Calculated properties

Crystal  Space group  Functional  Magnetization M [μ_B/atom]
CsAs4O6I  P6/mmm  HSE06+D3  0.0
ZnIn2Te2O10  P42/mnm  HSE06+D3  0.0
YRhSn2  Cmcm  r²SCAN  0.0
GdSeBr  Pmmn  r2SCAN+rVV10  0.0